Calculated properties

* cubic zinc sulfide (110)/orthorhombic barium zinc oxysulfide (010) heterojunction: r2SCAN+rVV10 with HSE06 band edges hole barrier from ZnS into BaZnOS 0.194 eV, electron barrier from BaZnOS into ZnS 0.220 eV
* fcc copper(110)/cubic thallium hexachloroplatinate (110) interface, fit 3: r2SCAN+rVV10 with HSE06 band edges (remark: this method failed a lab check: a barrier's change between two metals on one substrate) Schottky barrier Φ<sub>n</sub> 0.264 eV, Schottky barrier Φ<sub>p</sub> 2.30 eV
* fcc copper(111)/orthorhombic SrCaSi(100) interface: r2SCAN+rVV10 with HSE06 band edges (remark: this method failed a lab check: a barrier's change between two metals on one substrate) Schottky barrier Φ<sub>n</sub> 0.549 eV, Schottky barrier Φ<sub>p</sub> 0.292 eV
* amorphous SiO2/HfO2 with an oxide layer of 50% Ac and 50% Zr: r2SCAN (remark: a learned potential made the glass) ΔV<sub>T</sub> -0.488 V, increase in stack thickness 2.98 Å, energy relative to the crystalline oxide, normalised per cation -0.223 eV
* scheelite-type CaZnF<sub>4</sub>(101)/monoclinic bismuth vanadate (11-1) heterojunction, fit 2: r2SCAN+rVV10 with HSE06 band edges hole barrier from CaZnF<sub>4</sub> into BiVO<sub>4</sub> -2.64 eV, electron barrier from BiVO<sub>4</sub> into CaZnF<sub>4</sub> 2.04 eV
* cubic TbHg(111) on tetragonal NaMgAs(001): r2SCAN+rVV10 smallest cross-interface atomic separation 3.02 Å, interfacial dipole 1.27 eV
* CuZn(110)/baddeleyite-structured zirconia(−111) stack: r2SCAN+rVV10 with HSE06 band edges Schottky barrier Φ<sub>n</sub> 1.55 eV
* cubic titanium nitride (100)/hexagonal silicon nitride (10-10) interface: r2SCAN+rVV10 with HSE06 band edges (remark: this method failed a lab check: a barrier's change between two metals on one substrate) Schottky barrier Φ<sub>n</sub> 3.30 eV, Schottky barrier Φ<sub>p</sub> 2.49 eV
* monolayer InSe on Ti2CCl2: r2SCAN+rVV10 ideal work of separation (unrelaxed) 0.207 J/m2, monolayer–substrate separation 3.44 Å, contact work function 4.86 eV, vacuum level with the sheet relative to that without it 0.0608 eV
* O<sub>7</sub>Rb<sub>2</sub>Se<sub>2</sub> (C2/c, #15), (110) surface: r2SCAN surface energy 0.21 J/m2
* tetragonal copper gallium diselenide (110) on tetragonal Si<sub>3</sub>Ge(112) [diamond structure (110)]: r2SCAN+rVV10 work of separation (WoS) 1.93 J/m2, smallest cross-interface atomic separation 2.24 Å, interfacial dipole -0.213 eV
* aluminum phosphide (110) contacted by molybdenum disilicide: r2SCAN interface energy per unit area 1.99 J/m2
* bcc cesium(110) on cubic gallium phosphide (110): r2SCAN+rVV10 smallest cross-interface atomic separation 3.41 Å, interfacial dipole -2.40 eV
* 1L-Mo<sub>0.75</sub>W<sub>0.25</sub>S<sub>2</sub>/1L-gallium(II) sulfide: r2SCAN+rVV10 with HSE06 band edges (remark: this method failed a lab check: barrier for holes) hole barrier from GaS into Mo<sub>0.75</sub>W<sub>0.25</sub>S<sub>2</sub> -0.674 eV
* Fm-3m Cu(100) on P4/nmm CaHCl(001): r2SCAN+rVV10 with HSE06 band edges (remark: this method failed a lab check: a barrier's change between two metals on one substrate) Schottky barrier Φ<sub>n</sub> 1.49 eV, Schottky barrier Φ<sub>p</sub> 3.44 eV
* cubic copper tantalum sulfide (110) on cubic cadmium telluride (110): r2SCAN+rVV10 work of separation (WoS) 0.501 J/m2, smallest cross-interface atomic separation 2.48 Å, interfacial dipole 0.421 eV